First-principles data

## amorphous ternary oxide containing indium and zinc in a mole ratio of 1 to 3, O atom (bonded to 4 Zn; 2.97 Å from the defect) at an O vacancy holding one H (charge +1; as H on metal; the missing O was bonded to 4 Zn; nearest metals Zn at 1.9 Å, Zn at 2.0 Å, Zn at 2.1 Å, Zn at 2.7 Å and Zn at 3.4 Å)
r2SCAN results
remark: not checked against measurements; a learned potential made the glass; without the cell's charged background, about 0.2 eV higher per unit of positive charge; with the core hole its sign may differ
initial-state O 1s binding-energy shift (relative to its element's mean in the defect-free film): 0.29 eV
initial-state O 1s binding-energy shift (relative to the same atom without the defect): 0.43 eV

## amorphous ternary oxide containing indium and zinc in a mole ratio of 2 to 1, O atom (bonded to 4 In; 2.40 Å from the defect) at interstitial H (charge +1; as a hydroxyl; nearest metals Zn at 2.3 Å, In at 2.6 Å, In at 2.7 Å, In at 2.8 Å and In at 3.0 Å)
r2SCAN results
remark: not checked against measurements; a learned potential made the glass; without the cell's charged background, about 0.2 eV higher per unit of positive charge; with the core hole its sign may differ
initial-state O 1s binding-energy shift (relative to its element's mean in the defect-free film): -0.13 eV
initial-state O 1s binding-energy shift (relative to the same atom without the defect): 0.09 eV

## amorphous In-Ga-Zn oxide (In:Ga:Zn = 1:3:2), O atom (bonded to 2 Ga and 1 Zn; 3.55 Å from the defect) at interstitial H (charge +1; as a hydroxyl; nearest metals Ga at 2.4 Å, Zn at 2.6 Å, In at 3.0 Å, Ga at 3.1 Å and Zn at 3.3 Å)
r2SCAN results
remark: not checked against measurements; a learned potential made the glass; without the cell's charged background, about 0.2 eV higher per unit of positive charge; with the core hole its sign may differ
initial-state O 1s binding-energy shift (relative to its element's mean in the defect-free film): -0.30 eV
initial-state O 1s binding-energy shift (relative to the same atom without the defect): -0.05 eV

## amorphous ternary oxide containing gallium and zinc in a mole ratio of 2 to 1, O atom (bonded to 3 Ga; 2.64 Å from the defect) (the lower in shift of 2 such) at an O vacancy holding one H (charge +1; as H on metal; the missing O was bonded to 2 Ga and 1 Zn; nearest metals Zn at 1.7 Å, Ga at 1.8 Å, Ga at 3.1 Å, Ga at 3.3 Å and Ga at 3.3 Å)
r2SCAN results
remark: not checked against measurements; a learned potential made the glass; without the cell's charged background, about 0.2 eV higher per unit of positive charge; with the core hole its sign may differ
initial-state O 1s binding-energy shift (relative to its element's mean in the defect-free film): -0.38 eV
initial-state O 1s binding-energy shift (relative to the same atom without the defect): 0.02 eV

## amorphous ternary oxide containing indium and gallium in a mole ratio of 2 to 1, O atom (bonded to 2 In and 1 Ga; 3.47 Å from the defect) at interstitial H (charge -1; as a hydroxyl; nearest metals In at 2.8 Å, In at 2.9 Å, Ga at 2.9 Å, In at 3.0 Å and In at 3.1 Å)
r2SCAN results
remark: not checked against measurements; a learned potential made the glass; metals trap two of the electrons, and in HSE06 such forms are almost never as stable as charge +1; includes a lasting rearrangement of the glass; without the cell's charged background, about 0.2 eV higher per unit of positive charge; with the core hole its sign may differ
initial-state O 1s binding-energy shift (relative to its element's mean in the defect-free film): -0.09 eV
initial-state O 1s binding-energy shift (relative to the same atom without the defect): -0.02 eV

## amorphous Ga-Zn oxide (Ga:Zn = 5:1), O atom (bonded to 3 Ga; 2.86 Å from the defect) at an O vacancy holding one H (charge +1; as H on metal; the missing O was bonded to 2 Ga and 1 Zn; nearest metals Ga at 1.6 Å, Zn at 2.3 Å, Ga at 2.8 Å, Ga at 2.8 Å and Ga at 3.2 Å)
r2SCAN results
remark: not checked against measurements; a learned potential made the glass; without the cell's charged background, about 0.2 eV higher per unit of positive charge; with the core hole its sign may differ
initial-state O 1s binding-energy shift (relative to its element's mean in the defect-free film): 0.42 eV
initial-state O 1s binding-energy shift (relative to the same atom without the defect): -0.07 eV

## non-crystalline In<sub>2</sub>O<sub>3</sub>, O atom (neighbours In at 2.04 Å (which has 5 O), In at 2.06 Å (6 O), In at 2.07 Å (5 O); 2.57 Å from the defect) at an O vacancy holding one H (charge +1; as H on metal; the missing O was bonded to 4 In; nearest metals In at 2.1 Å, In at 2.1 Å, In at 2.4 Å, In at 2.5 Å and In at 3.5 Å)
r2SCAN results
remark: not checked against measurements; a learned potential made the glass; without the cell's charged background, about 0.2 eV higher per unit of positive charge; with the core hole its sign may differ
initial-state O 1s binding-energy shift (relative to its element's mean in the defect-free film): -0.06 eV
initial-state O 1s binding-energy shift (relative to the same atom without the defect): 0.45 eV

## amorphous In-Ga-Zn oxide (In:Ga:Zn = 1:3:6), O atom (bonded to 1 Ga and 3 Zn; to 1 In, 1 Ga and 2 Zn without the defect; 3.44 Å from the defect) at interstitial H (charge -1; as a hydroxyl; nearest metals Zn at 2.6 Å, Zn at 2.6 Å, Zn at 2.6 Å, Ga at 2.7 Å and Zn at 2.7 Å)
r2SCAN results
remark: not checked against measurements; a learned potential made the glass; metals trap two of the electrons, and in HSE06 such forms are almost never as stable as charge +1; includes a lasting rearrangement of the glass; without the cell's charged background, about 0.2 eV higher per unit of positive charge; with the core hole its sign may differ
initial-state O 1s binding-energy shift (relative to its element's mean in the defect-free film): -0.24 eV
initial-state O 1s binding-energy shift (relative to the same atom without the defect): -0.45 eV

## amorphous In-Ga-Zn oxide (In:Ga:Zn = 1:2:1), O atom (bonded to 1 In and 2 Ga; 2.73 Å from the defect) at interstitial H (charge -1; as a hydroxyl; nearest metals Ga at 2.4 Å, Zn at 2.6 Å, In at 3.0 Å, Ga at 3.1 Å and Ga at 3.5 Å)
r2SCAN results
remark: not checked against measurements; a learned potential made the glass; it may ionize in a larger cell; metals trap two of the electrons, and in HSE06 such forms are almost never as stable as charge +1; without the cell's charged background, about 0.2 eV higher per unit of positive charge; with the core hole its sign may differ
initial-state O 1s binding-energy shift (relative to its element's mean in the defect-free film): 0.07 eV
initial-state O 1s binding-energy shift (relative to the same atom without the defect): 0.15 eV

## amorphous ternary oxide containing indium and gallium in a mole ratio of 3 to 1, O atom (bonded to 3 In and 1 Ga; 3.56 Å from the defect) at interstitial H (charge +1; as a hydroxyl; nearest metals In at 2.6 Å, Ga at 2.6 Å, Ga at 2.7 Å, In at 2.9 Å and In at 2.9 Å)
r2SCAN results
remark: not checked against measurements; a learned potential made the glass; without the cell's charged background, about 0.2 eV higher per unit of positive charge; with the core hole its sign may differ
initial-state O 1s binding-energy shift (relative to its element's mean in the defect-free film): 1.06 eV
initial-state O 1s binding-energy shift (relative to the same atom without the defect): 0.11 eV

## amorphous ternary oxide containing gallium and zinc in a mole ratio of 1 to 1, O atom (bonded to 1 Ga and 2 Zn; 2.68 Å from the defect) at interstitial H (charge -1; as H on metal; nearest metals Zn at 1.7 Å, Ga at 1.8 Å, Zn at 3.1 Å, Zn at 3.2 Å and Ga at 3.2 Å)
r2SCAN results
remark: not checked against measurements; a learned potential made the glass; usually not the lowest form at this charge; without the cell's charged background, about 0.2 eV higher per unit of positive charge; with the core hole its sign may differ
initial-state O 1s binding-energy shift (relative to its element's mean in the defect-free film): -0.49 eV
initial-state O 1s binding-energy shift (relative to the same atom without the defect): -0.10 eV

## amorphous ternary oxide containing indium and gallium in a mole ratio of 1 to 1, O atom (bonded to 1 In and 2 Ga; 3.05 Å from the defect) at interstitial H (charge -1; as a hydroxyl; nearest metals Ga at 2.6 Å, In at 2.7 Å, In at 2.9 Å, In at 2.9 Å and Ga at 2.9 Å)
r2SCAN results
remark: not checked against measurements; a learned potential made the glass; metals trap two of the electrons, and in HSE06 such forms are almost never as stable as charge +1; without the cell's charged background, about 0.2 eV higher per unit of positive charge; with the core hole its sign may differ
initial-state O 1s binding-energy shift (relative to its element's mean in the defect-free film): 0.16 eV
initial-state O 1s binding-energy shift (relative to the same atom without the defect): -0.13 eV

## amorphous In-Ga-Zn oxide (In:Ga:Zn = 4:1:1), O atom (bonded to 3 In and 1 Ga; 2.49 Å from the defect) at an O vacancy with one H 2.9 Å away (charge -1; as H on metal; the missing O was bonded to 3 In and 1 Zn; the metals nearest to the vacant site are In at 1.9 Å, In at 2.1 Å, Zn at 2.2 Å, In at 2.2 Å and In at 3.6 Å)
r2SCAN results
remark: not checked against measurements; a learned potential made the glass; it may ionize in a larger cell; metals trap two of the electrons, and in HSE06 such forms are almost never as stable as charge +1; without the cell's charged background, about 0.2 eV higher per unit of positive charge; with the core hole its sign may differ
initial-state O 1s binding-energy shift (relative to its element's mean in the defect-free film): 0.06 eV
initial-state O 1s binding-energy shift (relative to the same atom without the defect): 0.00 eV

## non-crystalline Ga<sub>2</sub>O<sub>3</sub>, O atom (bonded to 3 Ga; 3.62 Å from the defect) at interstitial H (charge +1; as a hydroxyl; nearest metals Ga at 2.4 Å, Ga at 2.4 Å, Ga at 2.5 Å, Ga at 2.5 Å and Ga at 2.6 Å)
r2SCAN results
remark: not checked against measurements; a learned potential made the glass; without the cell's charged background, about 0.2 eV higher per unit of positive charge; with the core hole its sign may differ
initial-state O 1s binding-energy shift (relative to its element's mean in the defect-free film): 0.35 eV
initial-state O 1s binding-energy shift (relative to the same atom without the defect): 0.16 eV

## amorphous oxide with a metal composition of In:Ga:Zn = 2:1:2, O atom (bonded to 1 In, 1 Ga and 1 Zn; 2.87 Å from the defect) at interstitial H (charge -1; as a hydroxyl; nearest metals Ga at 2.3 Å, Zn at 2.4 Å, In at 2.9 Å, Zn at 3.1 Å and In at 3.3 Å)
r2SCAN results
remark: not checked against measurements; a learned potential made the glass; the structure isn't a minimum in HSE06; metals trap two of the electrons, and in HSE06 such forms are almost never as stable as charge +1; includes a lasting rearrangement of the glass; without the cell's charged background, about 0.2 eV higher per unit of positive charge; with the core hole its sign may differ
initial-state O 1s binding-energy shift (relative to its element's mean in the defect-free film): -0.17 eV
initial-state O 1s binding-energy shift (relative to the same atom without the defect): 0.03 eV

## amorphous ternary oxide containing gallium and zinc in a mole ratio of 1 to 5, O atom (bonded to 1 Ga and 3 Zn; 3.47 Å from the defect) at interstitial H (charge +1; as a hydroxyl; nearest metals Zn at 2.4 Å, Zn at 2.4 Å, Zn at 2.5 Å, Zn at 2.6 Å and Zn at 2.8 Å)
r2SCAN results
remark: not checked against measurements; a learned potential made the glass; includes a lasting rearrangement of the glass; without the cell's charged background, about 0.2 eV higher per unit of positive charge; with the core hole its sign may differ
initial-state O 1s binding-energy shift (relative to its element's mean in the defect-free film): 0.33 eV
initial-state O 1s binding-energy shift (relative to the same atom without the defect): -0.07 eV

## amorphous ternary oxide containing indium and zinc in a mole ratio of 5 to 1, O atom (bonded to 4 In; 3.55 Å from the defect) (the higher in shift of 2 such) at interstitial H (charge -1; as H on metal; nearest metals In at 1.8 Å, Zn at 1.9 Å, In at 2.8 Å, Zn at 2.9 Å and In at 2.9 Å)
r2SCAN results
remark: not checked against measurements; a learned potential made the glass; usually not the lowest form at this charge; without the cell's charged background, about 0.2 eV higher per unit of positive charge; with the core hole its sign may differ
initial-state O 1s binding-energy shift (relative to its element's mean in the defect-free film): 0.22 eV
initial-state O 1s binding-energy shift (relative to the same atom without the defect): -0.29 eV

## amorphous In-Ga-Zn oxide (In:Ga:Zn = 5:1:6), O atom (bonded to 2 In and 2 Zn; 2.55 Å from the defect) at an O vacancy with one H 2.1 Å away (charge -1; as H on metal; the missing O was bonded to 2 In and 2 Zn; the metals nearest to the vacant site are In at 1.4 Å, Zn at 2.2 Å, Zn at 2.6 Å, Zn at 2.7 Å and In at 2.7 Å)
r2SCAN results
remark: not checked against measurements; a learned potential made the glass; the structure isn't a minimum in HSE06; it may ionize in a larger cell; metals trap two of the electrons, and in HSE06 such forms are almost never as stable as charge +1; without the cell's charged background, about 0.2 eV higher per unit of positive charge; with the core hole its sign may differ
initial-state O 1s binding-energy shift (relative to its element's mean in the defect-free film): 0.04 eV
initial-state O 1s binding-energy shift (relative to the same atom without the defect): 0.00 eV

## amorphous ternary oxide containing gallium and zinc in a mole ratio of 1 to 2, O atom (bonded to 2 Ga and 1 Zn; 3.83 Å from the defect) at an O vacancy (charge +2; the missing O was bonded to 4 Zn; nearest metals Zn at 2.2 Å, Zn at 2.6 Å, Zn at 2.8 Å, Ga at 3.1 Å and Zn at 3.3 Å)
r2SCAN results
remark: not checked against measurements; a learned potential made the glass; includes a lasting rearrangement of the glass; without the cell's charged background, about 0.2 eV higher per unit of positive charge; with the core hole its sign may differ
initial-state O 1s binding-energy shift (relative to its element's mean in the defect-free film): 0.06 eV
initial-state O 1s binding-energy shift (relative to the same atom without the defect): 0.01 eV

## amorphous ternary oxide containing indium and zinc in a mole ratio of 1 to 5, O atom (bonded to 2 In and 2 Zn; 2.97 Å from the defect) at an O vacancy with one H 2.6 Å away (charge +1; as H on metal; the missing O was bonded to 1 In and 3 Zn; the metals nearest to the vacant site are Zn at 2.4 Å, Zn at 2.6 Å, Zn at 2.7 Å, In at 2.9 Å and Zn at 3.1 Å)
r2SCAN results
remark: not checked against measurements; a learned potential made the glass; includes a lasting rearrangement of the glass; without the cell's charged background, about 0.2 eV higher per unit of positive charge; with the core hole its sign may differ
initial-state O 1s binding-energy shift (relative to its element's mean in the defect-free film): 0.35 eV
initial-state O 1s binding-energy shift (relative to the same atom without the defect): 0.23 eV

## amorphous ternary oxide containing indium and gallium in a mole ratio of 1 to 2, O atom (bonded to 3 Ga; 3.88 Å from the defect) at an O vacancy holding one H (charge -1; as H on metal; the missing O was bonded to 1 In and 3 Ga; nearest metals Ga at 1.4 Å, Ga at 2.0 Å, Ga at 2.3 Å, In at 3.1 Å and Ga at 3.3 Å)
r2SCAN results
remark: not checked against measurements; a learned potential made the glass; metals trap two of the electrons, and in HSE06 such forms are almost never as stable as charge +1; without the cell's charged background, about 0.2 eV higher per unit of positive charge; with the core hole its sign may differ
initial-state O 1s binding-energy shift (relative to its element's mean in the defect-free film): -0.18 eV
initial-state O 1s binding-energy shift (relative to the same atom without the defect): -0.10 eV

## amorphous In-Ga-Zn oxide (In:Ga:Zn = 2:3:1), O atom (bonded to 3 In; 2.62 Å from the defect) at an O vacancy with one H 3.4 Å away (charge -1; as H on metal; the missing O was bonded to 2 In, 1 Ga and 1 Zn; the metals nearest to the vacant site are In at 1.5 Å, In at 1.8 Å, In at 2.6 Å, In at 2.8 Å and Ga at 3.4 Å)
r2SCAN results
remark: not checked against measurements; a learned potential made the glass; metals trap two of the electrons, and in HSE06 such forms are almost never as stable as charge +1; without the cell's charged background, about 0.2 eV higher per unit of positive charge; with the core hole its sign may differ
initial-state O 1s binding-energy shift (relative to its element's mean in the defect-free film): -0.54 eV
initial-state O 1s binding-energy shift (relative to the same atom without the defect): 0.20 eV

## amorphous oxide with a metal composition of In:Ga:Zn = 2:1:3, O atom (bonded to 1 In and 3 Zn; 3.62 Å from the defect) at an O vacancy holding two H (charge 0; as two H on metals; the missing O was bonded to 3 In and 1 Zn; nearest metals In at 2.0 Å, Zn at 2.3 Å, In at 2.5 Å, In at 2.5 Å and Zn at 2.6 Å)
r2SCAN results
remark: not checked against measurements; a learned potential made the glass; with the core hole its sign may differ
initial-state O 1s binding-energy shift (relative to its element's mean in the defect-free film): -0.69 eV
initial-state O 1s binding-energy shift (relative to the same atom without the defect): -0.03 eV

## amorphous In-Ga-Zn oxide (In:Ga:Zn = 2:1:1), O atom (bonded to 3 In and 1 Zn; 3.25 Å from the defect) at an O vacancy (charge 0; the missing O was bonded to 3 In and 1 Zn; nearest metals Zn at 1.5 Å, In at 2.1 Å, In at 2.1 Å, In at 2.6 Å and In at 3.5 Å)
r2SCAN results
remark: not checked against measurements; a learned potential made the glass; it may ionize in a larger cell; with the core hole its sign may differ
initial-state O 1s binding-energy shift (relative to its element's mean in the defect-free film): -0.15 eV
initial-state O 1s binding-energy shift (relative to the same atom without the defect): -0.03 eV

## amorphous ternary oxide containing indium and gallium in a mole ratio of 1 to 5, O atom (bonded to 3 Ga; 3.06 Å from the defect) at interstitial H (charge +1; as a hydroxyl; nearest metals Ga at 2.3 Å, Ga at 2.5 Å, In at 2.8 Å, Ga at 2.8 Å and In at 3.3 Å)
r2SCAN results
remark: not checked against measurements; a learned potential made the glass; includes a lasting rearrangement of the glass; without the cell's charged background, about 0.2 eV higher per unit of positive charge; with the core hole its sign may differ
initial-state O 1s binding-energy shift (relative to its element's mean in the defect-free film): 0.01 eV
initial-state O 1s binding-energy shift (relative to the same atom without the defect): -0.01 eV

## amorphous oxide with a metal composition of In:Ga:Zn = 10:1:1, O atom (bonded to 3 In and 1 Ga; 3.10 Å from the defect) at an O vacancy (charge 0; the missing O was bonded to 2 Ga and 1 Zn; nearest metals Ga at 1.5 Å, Ga at 1.7 Å, Zn at 2.1 Å, Ga at 3.2 Å and In at 3.5 Å)
r2SCAN results
remark: not checked against measurements; a learned potential made the glass; it may ionize in a larger cell; with the core hole its sign may differ
initial-state O 1s binding-energy shift (relative to its element's mean in the defect-free film): -0.13 eV
initial-state O 1s binding-energy shift (relative to the same atom without the defect): 0.06 eV

## amorphous oxide with a metal composition of In:Ga:Zn = 3:1:1, O atom (bonded to 3 In; 3.29 Å from the defect) at an O vacancy (charge 0; the missing O was bonded to 4 In; nearest metals In at 1.8 Å, In at 1.9 Å, In at 2.3 Å, In at 2.8 Å and Zn at 3.8 Å)
r2SCAN results
remark: not checked against measurements; a learned potential made the glass; the structure isn't a minimum in HSE06; includes a lasting rearrangement of the glass; with the core hole its sign may differ
initial-state O 1s binding-energy shift (relative to its element's mean in the defect-free film): -0.10 eV
initial-state O 1s binding-energy shift (relative to the same atom without the defect): -0.10 eV

## amorphous oxide with a metal composition of In:Ga:Zn = 3:2:1, O atom (bonded to 2 In, 1 Ga and 1 Zn; 3.24 Å from the defect) at an O vacancy (charge 0; the missing O was bonded to 1 In and 2 Ga; nearest metals Ga at 1.5 Å, Ga at 1.7 Å, In at 2.7 Å, Ga at 3.3 Å and Zn at 3.6 Å)
r2SCAN results
remark: not checked against measurements; a learned potential made the glass; with the core hole its sign may differ
initial-state O 1s binding-energy shift (relative to its element's mean in the defect-free film): -0.18 eV
initial-state O 1s binding-energy shift (relative to the same atom without the defect): -0.14 eV

## a-InGaZnO<sub>4</sub> at a low density of 5.24 g/cm³, O atom (neighbours Zn at 1.92 Å (which has 4 O), In at 2.07 Å (4 O), In at 2.12 Å (4 O); 1.87 Å from the defect) at an O vacancy (charge +2; the missing O was bonded to 1 In, 1 Ga and 1 Zn; nearest metals Zn at 1.8 Å, In at 2.3 Å, Ga at 2.5 Å, Ga at 3.5 Å and In at 4.0 Å)
r2SCAN results
remark: not checked against measurements; a learned potential made the glass; includes a lasting rearrangement of the glass; without the cell's charged background, about 0.2 eV higher per unit of positive charge; with the core hole its sign may differ
initial-state O 1s binding-energy shift (relative to its element's mean in the defect-free film): 0.57 eV
initial-state O 1s binding-energy shift (relative to the same atom without the defect): 1.20 eV

## amorphous ternary oxide containing indium and zinc in a mole ratio of 1 to 2, O atom (bonded to 3 In and 1 Zn; 3.71 Å from the defect) at interstitial H (charge +1; as a hydroxyl; nearest metals Zn at 2.4 Å, Zn at 2.4 Å, Zn at 2.5 Å, Zn at 2.6 Å and In at 2.8 Å)
r2SCAN results
remark: not checked against measurements; a learned potential made the glass; without the cell's charged background, about 0.2 eV higher per unit of positive charge; with the core hole its sign may differ
initial-state O 1s binding-energy shift (relative to its element's mean in the defect-free film): 0.52 eV
initial-state O 1s binding-energy shift (relative to the same atom without the defect): 0.05 eV

## amorphous In-Zn oxide (In:Zn = 1:1), O atom (bonded to 4 In; 3.27 Å from the defect) at interstitial H (charge -1; as H on metal; nearest metals Zn at 1.6 Å, Zn at 1.6 Å, In at 2.9 Å, In at 2.9 Å and In at 3.2 Å)
r2SCAN results
remark: not checked against measurements; a learned potential made the glass; usually not the lowest form at this charge; includes a lasting rearrangement of the glass; without the cell's charged background, about 0.2 eV higher per unit of positive charge; with the core hole its sign may differ
initial-state O 1s binding-energy shift (relative to its element's mean in the defect-free film): 0.28 eV
initial-state O 1s binding-energy shift (relative to the same atom without the defect): -0.10 eV

## amorphous oxide with a metal composition of In:Ga:Zn = 1:4:1, O atom (bonded to 1 In, 1 Ga and 1 Zn; 2.97 Å from the defect) at an O vacancy holding two H (charge 0; as two H on metals; the missing O was bonded to 1 In, 1 Ga and 2 Zn; nearest metals Zn at 1.9 Å, Zn at 2.0 Å, In at 2.2 Å, Ga at 2.3 Å and Ga at 3.6 Å)
r2SCAN results
remark: not checked against measurements; a learned potential made the glass; includes a lasting rearrangement of the glass; with the core hole its sign may differ
initial-state O 1s binding-energy shift (relative to its element's mean in the defect-free film): -0.20 eV
initial-state O 1s binding-energy shift (relative to the same atom without the defect): 0.15 eV